{"formula": "clean (110) facet of W", "case": "reaction [C4H9S]* + MoO2(acac)2 → acac* + [C4H9S]MoO2(acac) (MoO2(acac)2 = bis(acetylacetonato)dioxomolybdenum) at a full inhibitor layer of butanethiol (bound by BuSH → C4H9S* + ½ H2; 6.1 per nm²), 1.48 nm² supercell, gas pressure 10 Pa", "xc": "transition-state theory on r2SCAN+rVV10", "remark": "not checked against measurements; from a constrained structure, not a true saddle; its electronic state is in doubt; with estimated vibrations", "base-10 logarithm of the Arrhenius A factor for reaction from the adsorbed precursor state in s⁻¹ at 250 °C": 8.8, "log10[k(250 °C)/s⁻¹] for the adsorbed precursor state reacting": -61.1}
{"formula": "clean (111) facet of Cu", "case": "reaction MoO2Cl2 → MoO2Cl* + Cl* at a full inhibitor layer of acetic acid (bound by AcOH → C2H3O2* + ½ H2; 6.7 per nm²), less one molecule per cell,, 1.48 nm² supercell, gas pressure 10 Pa", "xc": "transition-state theory on r2SCAN+rVV10", "remark": "not checked against measurements; a small barrier may precede the bound state; from a constrained structure, not a true saddle; the inhibitors move aside, over an unknown barrier; the top is only an upper limit; the top may be a constrained point on the way into the layer; with estimated vibrations", "base-10 logarithm of the Arrhenius A factor for reaction from the adsorbed precursor state in s⁻¹ at 400 °C": 13.2, "log10[k(400 °C)/s⁻¹] for the adsorbed precursor state reacting": 6.8, "log₁₀ of the forward reaction rate per surface site (s⁻¹) at 400 °C, back reaction ignored": 4.2}